First-principles data

r²SCAN+rVV10 with HSE06 band edges run on RbSmSe2(10-14) on top of AlP(110) (remark: 4f levels left out) finished: hole barrier from RbSmSe2 into AlP = -0.00582 eV, electron barrier from AlP into RbSmSe2 = 0.241 eV